First-principles data

## RhNi<sub>5</sub>MnTa (#47), uniaxial strain ∥ [010]: -1.6%
r²SCAN+SOC results
electronic density of states near the Fermi level (within about 0.2 eV): 0.648 states/eV per atom
maximum atom-resolved spin moment: 3.802 μB
largest absolute orbital contribution to an atom's magnetic moment: 0.019 μB

## Ag<sub>3</sub>Pt (#221), shear strain of +1.2% between the [001] and [110] directions
r²SCAN+rVV10 results
electronic density of states near the Fermi level (within about 0.2 eV): 0.257 states/eV per atom
average Fermi velocity: 9.355 10⁵ m/s
total energy per atom referenced to zero strain: 0.371 meV atom⁻¹
shear stress τ: 0.660 GPa

## Zn<sub>4</sub>RuLa (#216)
MS2 results
electronic density of states near the Fermi level (within about 0.2 eV): 0.529 states/eV per atom

## Ti<sub>6</sub>C (#162), using the Sc<sub>6</sub>C cell parameters
MS2 results
electronic density of states near the Fermi level (within about 0.2 eV): 1.018 states/eV per atom

## CuSbTe2 (Cmmm)
vdW-DF3-opt1 results
electronic density of states near the Fermi level (within about 0.2 eV): 0.493 states/eV per atom

## ZrRh4Ga3 (R-3m), +2% biaxial strain in the (0001) plane
LDA results
electronic density of states near the Fermi level (within about 0.2 eV): 0.620 states/eV per atom

## GaAgCuBO<sub>4</sub> (#82)
vdW-DF-cx results
electronic density of states near the Fermi level (within about 0.2 eV): 0.496 states/eV per atom

## AlMn (#123), under uniaxial strain of +3% in the [110] direction, other dimensions fixed
OFR2 results
electronic density of states near the Fermi level (within about 0.2 eV): 0.515 states/eV per atom
average Fermi velocity: 4.770 10⁵ m/s
spin polarization ratio near the Fermi energy: -39.76 %
maximum atom-resolved spin moment: 2.504 μB
total energy per atom referenced to zero strain: 8.170 meV atom⁻¹
uniaxial stress σ (positive in tension): 7.194 GPa
lab value: unstrained AlMn (τ, P4/mmm): ordered moment 1.94 μB (for Mn)

## Ag2TcF6 (P-3m1)
r2SCAN results
remark: doubtful: the average over energy may be far from the value at the Fermi level itself, and can even change the other way
electronic density of states near the Fermi level (within about 0.2 eV): 1.645 states/eV per atom

## CdZr3N (Cmcm)
HSE06 results
electronic density of states near the Fermi level (within about 0.2 eV): 0.440 states/eV per atom

## BiBa<sub>3</sub>As<sub>4</sub> (#71), uniaxial strain ∥ [001]: +0.75%
BEEF-vdW results
electronic density of states near the Fermi level (within about 0.2 eV): 0.355 states/eV per atom

## Nb5Te2 (I4/mmm)
HSE06+D3(BJ) results
electronic density of states near the Fermi level (within about 0.2 eV): 0.588 states/eV per atom
c<sub>11</sub>: 232.9 GPa
c<sub>12</sub>: 111.9 GPa
c<sub>13</sub>: 59.26 GPa
c<sub>33</sub>: 140.3 GPa
c<sub>44</sub>: -148.3 GPa

## MoZrCN (#160), at p = 12 GPa
rSCAN results
electronic density of states near the Fermi level (within about 0.2 eV): 0.344 states/eV per atom
average Fermi velocity: 5.319 10⁵ m/s

## Al<sub>4</sub>IrCo<sub>2</sub> (#166), using the Co<sub>2</sub>NiAl<sub>4</sub> cell parameters
WC results
electronic density of states near the Fermi level (within about 0.2 eV): 0.560 states/eV per atom

## Fe4Pt3Pd (Pmmm)
r²SCAN+SOC results
electronic density of states near the Fermi level (within about 0.2 eV): 0.622 states/eV per atom
maximum atom-resolved spin moment: 3.243 μB
largest absolute orbital contribution to an atom's magnetic moment: 0.074 μB

## Hg<sub>2</sub>ZrSb (#119), -2.4% biaxial strain parallel to (001)
PBEsol results
electronic density of states near the Fermi level (within about 0.2 eV): 0.435 states/eV per atom
average Fermi velocity: 4.912 10⁵ m/s
total energy per atom referenced to zero strain: 14.11 meV atom⁻¹
average of the two in-plane principal stresses (tension taken as positive): -4.654 GPa

## FeCrSrP<sub>2</sub> (#119)
r²SCAN+SOC results
electronic density of states near the Fermi level (within about 0.2 eV): 0.482 states/eV per atom
maximum atom-resolved spin moment: 2.127 μB
largest absolute orbital contribution to an atom's magnetic moment: 0.042 μB

## Pd<sub>2</sub>ZrMg (#194)
TM results
electronic density of states near the Fermi level (within about 0.2 eV): 0.658 states/eV per atom
ΔE relative to Fm-3m: 54.26 meV atom⁻¹

## FeCuNi5 (Imm2)
PBEsol results
electronic density of states near the Fermi level (within about 0.2 eV): 1.179 states/eV per atom
spin polarization ratio near the Fermi energy: -70.71 %
maximum atom-resolved spin moment: 2.630 μB

## L12 TiPt3 (Pm-3m), -1% uniaxial strain along [001]
HSE06 results
electronic density of states near the Fermi level (within about 0.2 eV): 0.218 states/eV per atom
average Fermi velocity: 3.600 10⁵ m/s
total energy per atom referenced to zero strain: 1.160 meV atom⁻¹
uniaxial stress σ (positive in tension): -2.527 GPa

## RbAg3I6 (Cmmm), at 3 GPa
LDA results
electronic density of states near the Fermi level (within about 0.2 eV): 0.568 states/eV per atom

## YMg<sub>4</sub>Se<sub>5</sub> (#139)
r2SCAN results
electronic density of states near the Fermi level (within about 0.2 eV): 0.198 states/eV per atom

## MoTa<sub>2</sub>TiO<sub>6</sub> (#146)
vdW-DF2 results
electronic density of states near the Fermi level (within about 0.2 eV): 0.391 states/eV per atom
spin polarization ratio near the Fermi energy: 28.87 %
maximum atom-resolved spin moment: 0.879 μB

## NiPtHf<sub>2</sub>Si<sub>4</sub> (#6), +1.5% biaxial strain parallel to (001)
PBEsol results
electronic density of states near the Fermi level (within about 0.2 eV): 0.313 states/eV per atom
total energy per atom referenced to zero strain: 4.728 meV atom⁻¹
average of the two in-plane principal stresses (tension taken as positive): 3.317 GPa